First-principles data

With r2SCAN+rVV10, we obtain for the reaction O-SiHCl2* + O → O-SiCl2* + OH (hydrogen abstraction by a radical; following O-H* + SiHCl3 → O-SiHCl2* + HCl; the grafted Si is bonded to one O of the surface) on α-cristobalite SiO2(101) with a single-silanol surface concentration of 4.9 × 10¹⁴ cm⁻² (1.63 nm² supercell) (remark: not checked against measurements) a reaction energy (from the separated reactants to the separated products, at the best site found) of -0.64 eV.

With r2SCAN, we obtain for an In atom (bonded to 6 O; 3.73 Å from the defect) at an O vacancy (charge 0; the missing O was bonded to 2 In and 2 Ga; nearest metals Ga at 1.7 Å, In at 1.9 Å, Ga at 2.6 Å, In at 2.7 Å and Ga at 3.6 Å) in amorphous In-Ga-Zn-O (In:Ga:Zn = 2:3:1) (remark: not checked against measurements; a learned potential made the glass; with the core hole its sign may differ) an initial-state In 1s binding-energy shift (relative to its element's mean in the defect-free film) of 0.12 eV and an initial-state In 1s binding-energy shift (relative to the same atom without the defect) of 0.01 eV.

Calculations on an O atom (in Cl2MoO2; bonded to Mo; accepting an H bond from O) of reacted MoO2Cl2 (split into Cl2MoO (on O) and O (on Si)) on silicon (111) surface with one OH bonded to every outermost atom (adsorbed at a surface density of 0.87 × 10¹⁴ per cm²) with r2SCAN ΔSCF on r2SCAN+rVV10 geometries (remark: its lab check passed, but had no case like this; an idealized termination; other products may be lower; less sure, as electrons probably drifted into a level that the hole pulls down) yield a core-level O 1s binding energy (from the vacuum level of the adsorbate-free surface, calibrated to one measured line) of 535.23 eV.

With r2SCAN ΔSCF on r2SCAN+rVV10 geometries, we obtain for a C atom (bonded to O and Mo; one of 6 alike) of intact adsorbed Mo(CO)6 on hydroxyl-terminated monoclinic HfO2 (-111) (terminal OH: 2.3 nm⁻², bridging OH: 2.3 nm⁻², H2O: 2.3 nm⁻²) (adsorbed at a surface density of 0.76 × 10¹⁴ per cm²) (remark: not checked against measurements) an initial-state part of the C 1s shift (relative to C bonded to O and Mo in gaseous hexacarbonylmolybdenum) of 0.38 eV.

With r2SCAN+rVV10//rev-vdW-DF2, we obtain for the reaction Ir(C2H4)2(acac)* → Ir(C2H4)(acac)* + C2H4* on Ir(111) precovered with 2.5 acac per nm² (1.61 nm² cell, acac: acetylacetonate) (remark: the same calculation in rev-vdW-DF2 missed its lab check on clean surfaces' barriers; the barrier may be far too high, as the path may not begin at the reactant's lowest pose) an activation barrier from the adsorbed reactant of 1.27 eV and an energy of the transition state relative to the gas-phase reactant of 0.17 eV.

Calculations on the aqueous cleavage of the Si-Si bond of SiF3-SiH2PH2 (a cluster model of phosphorus-doped silicon) by F⁻ (explicit solvation by 3 further H2O, 1 mol dm⁻³ etchant, by an associative mechanism) with r2SCAN-D4/SMD//B3LYP-D4 (remark: this method missed its lab check; no saddle was found, so a constrained structure stands in for it) yield a Gibbs energy of the first transition state relative to the separated reactants (Si-F forms, 25 °C) of 25.3 kJ/mol.

With r2SCAN, we obtain for a Si dangling bond (backed by two C and one O) near the interface of SiO2 on 3C-SiC(001) (0.8 Å into the 3C-SiC from interface 1) (remark: one site in one model; the same calculation in HSE06 failed its lab check) a transition level above valence band of 3C-SiC (+1/0) of 1.30 eV.

Calculations on an O atom (bonded to 2 In and 2 Zn; 2.40 Å from the defect) at an O vacancy holding one H (charge +1; as H on metal; the missing O was bonded to 1 Ga and 3 Zn; nearest metals Ga at 1.7 Å, Zn at 2.0 Å, Zn at 2.1 Å, Zn at 2.6 Å and Zn at 3.4 Å) in amorphous In-Ga-Zn-O (In:Ga:Zn = 1:3:6) with LAK on r2SCAN geometries (remark: such values missed their lab check; a learned potential made the glass) yield a quadrupole coupling C_Q of ¹⁷O of 1.24 MHz.

With transition-state theory on HSE06-D3(BJ)//r2SCAN+rVV10 with a CCSD(T) cluster correction, we obtain for the etch step (*Ge)GeH3 + H2O(g) → *GeH + GeH3(OH)(g) (H2O breaking the last Ge-Ge back bond) on slab of Ge(111) whose top-layer atoms are each capped with one H (1.25 nm² surface cell) (remark: r2SCAN+rVV10 missed its lab check on barriers) a log10 of the rate of crossing the barrier in s⁻¹ (from the gas at 1 Torr, per free site, 25 °C) of -28.1, a log10 of the rate of crossing the barrier in s⁻¹ (from the gas at 1 Torr, per free site, 250 °C) of -15.3 and a log10 of the rate of crossing the barrier in s⁻¹ (from the gas at 1 Torr, per free site, 600 °C) of -8.5.

Calculations on the band of the twist of CH2 bonded to C and N (the higher in wavenumber of 2 such; one mode per cell) at the reacting site before the step N-Hf(NH2)(NEtMe)2* + NH3 → N-Hf(NH2)2(NEtMe)* + HNEtMe (earlier: Hf(NEtMe)4 binds at N-H and loses NEtMe as HNEtMe, then NH3 replaces the grafted group's NEtMe with NH2, releasing HNEtMe) on β-Si3N4(0001) with surface densities of 6.0 nm⁻² for NH2 and 6.0 nm⁻² for NH (cell area 1.5 nm²) with rev-vdW-DF2 (remark: not checked against measurements) yield an infrared intensity (per cell, field normal to the surface) of 5.2 km/mol.

Calculations on a Hf substitutional on Al paired with an O-site vacancy (Hf(Al)–V(O)) in θ-alumina (C2/m) (charge 0, spin 1/2, on the Al site with 6 O at a mean 1.93 Å and the O site with 3 Al at a mean 1.79 Å, about Cs symmetry, nucleus: Hf with 5 O at 2.07 to 2.27 Å, part of the defect and with the most spin) with PBEsol on HSE06 geometries yield a net spin on the atom (in its Voronoi cell) of 0.441 electrons.

Calculations on an O atom (bonded to 1 Si at 1.66 Å, 1 Al at 1.84 Å and 1 Zr at 2.24 Å; bonded to the added Al; 0.1 Å into the orthorhombic Hf0.5Zr0.5O2 from the interface) at an O vacancy with 2 Al in place of Zr and Hf beside it (charge 0; 1.2 Å into the orthorhombic Hf0.5Zr0.5O2 from the interface) in a stack of orthorhombic Hf0.5Zr0.5O2(100)/amorphous SiO2 stack with r2SCAN ΔSCF on HSE06 geometries (remark: atoms' shifts narrowly missed their lab check; one small model of the interface; the alloy is an ordered stand-in) yield a core-level O 1s binding-energy shift (relative to the mean line inside the orthorhombic Hf0.5Zr0.5O2 without the defect) of 1.30 eV.